Crystal; System; Functional; Remark; Result
CH₃NC(CH₃)N on Cu(111); -; RPBE//rev-vdW-DF2; the same calculation in rev-vdW-DF2 missed its lab check; formation energy relative to CH₄(g), NH₃(g) and H₂(g) 5.22 eV
N_O defect in a-In-Ga-Zn-O with a cation ratio of In:Ga:Zn = 2:1:3; at an O site originally bonded to In at 2.10 Å, In at 2.10 Å, Zn at 2.17 Å, In at 2.26 Å, Fermi level at the conduction band minimum, against ½N2 and ½O2; HSE06 hybrid DFT; "a learned potential made the glass; not checked against measurements, and a related check on crystals missed; one site in one model"; "ΔE_f (charge +1) 5.29 eV; ΔE_f (charge -1) 4.31 eV"
F on O's site in amorphous In-Zn oxide (In:Zn = 1:3); at an O site originally bonded to In at 2.08 Å, In at 2.11 Å, Zn at 2.15 Å, In at 2.35 Å, Fermi level at the conduction band minimum, against ½F2 and ½O2; HSE06 (relaxed in HSE06); "a learned potential made the glass; not checked against measurements; one site in one model"; "ΔE_f (charge +1) -1.38 eV; ΔE_f (charge -1) 2.10 eV"
CH adsorbed on Rh(111) already carrying 23.8 B adatoms per square nanometre; 1.01 nm² cell; rev-vdW-DF2; "this method missed its lab check on clean surfaces; the surface itself rearranges; the layer rearranges into a lower form than its reference"; "E_form using CH₄ gas and H₂ gas as references 0.39 eV; ΔΔE_ads vs. clean surface (positive = weaker binding) -0.20 eV"
Ru(cyclo[C(CHCH3)CHCHCHCHCH])(CH2CHCHCH2) adsorbed on Ru(10-11); -; optB88-vdW//rev-vdW-DF2; "the same calculation in rev-vdW-DF2 missed its lab check; a bond is so stretched that an adsorbate may be little more than its pieces"; E_f [reference phases: Ru(s), CH₄(g), H₂(g)] 8.20 eV
interstitial H near the interface of Al2O3 on As-terminated In0.5Ga0.5As(001); 0.3 Å into the amorphous Al2O3 from interface 2, the lower As-terminated (001) face of In0.5Ga0.5As against Al2O3, bonded to 1 O at charge +1, bonded to 2 Al at charge -1, Fermi level at the VBM of In0.5Ga0.5As, against H2 molecules; HSE06 hybrid DFT; "one site in one model; includes a wider rearrangement of the stack; not checked against measurements"; ΔE_f, charge state +1 0.05 eV
cyclo-CH(Si)CHCHCHCH adsorbed on the Ni/Si-terminated NiSi(111) surface; -; rev-vdW-DF2; this method missed its lab check; formation energy relative to SiH₄(g), CH₄(g) and H₂(g) 4.17 eV
adsorbed H atom on CO-precovered Mo(110), CO precoverage 7.1 × 10¹⁴ cm⁻²; 1.12 nm² cell; optB88-vdW//rev-vdW-DF2; the same calculation in rev-vdW-DF2 missed its lab check on clean surfaces; "formation energy E_f with respect to gaseous H₂ -0.54 eV; ΔΔE_ads vs. clean surface (positive = weaker binding) 0.13 eV"